[r²SCAN] Cu3Pt4Mn (I4/mmm): B_0 = 204 GPa
[r²SCAN] CaAl2O4 (P63): B_0 = 85 GPa
[r2SCAN+rVV10] SiAs4Se8 (P-4): B_0 = 18 GPa
[r2SCAN+D4] C6H7O2N3 (P212121): B_0 = 18 GPa
[r²SCAN] MoYC2 (Pnma): B_0 = 205 GPa
[r²SCAN] Ag2GeTeS2 (Cmc21): B_0 = 52 GPa
[r²SCAN] Nd2LuOs2 (Immm): B_0 = 91 GPa
[r²SCAN] A-site-ordered perovskite Mn4Cu3BiO12: B_0 = 226 GPa
[r2SCAN+rVV10] zinc blende magnesium telluride: B_0 = 39 GPa
[PBEsol] Ti4SiN3 (P63/mmc): B_0 = 235 GPa
[r²SCAN] Tc2WHf (Fm-3m): B_0 = 261 GPa
[r2SCAN+U] NbFeBa4O8 (P21/c): B_0 = 80 GPa
[r²SCAN] calcium hydroxychloride (P63mc): B_0 = 46 GPa
[r²SCAN] Al3Ta2Hf2 (P6/mmm): B_0 = 151 GPa
[r²SCAN] Y3Ni6Al2 (Im-3m): B_0 = 110 GPa
[r2SCAN+rVV10] RbKS2 (P-62m): B_0 = 21 GPa
[r²SCAN] NbMg2N3 (C2/c): B_0 = 155 GPa
[r²SCAN] Cr2GaC MAX phase (P63/mmc), no spin: B_0 = 205 GPa [lab value: Cr2GaC (MAX phase, P63/mmc): bulk modulus 188 GPa]
[r²SCAN] CaAgF3 (R3c): B_0 = 62 GPa
[r²SCAN] HgGa2O4 (Fd-3m): B_0 = 176 GPa
[r²SCAN] RhCo (P4/mmm): B_0 = 224 GPa
[r²SCAN] Cu3K2RbAs2 (R-3m): B_0 = 27 GPa
[r²SCAN] Mn3SiC (R-3m): B_0 = 98 GPa
[r2SCAN+rVV10] Tl3OCl (P63/mmc): B_0 = 31 GPa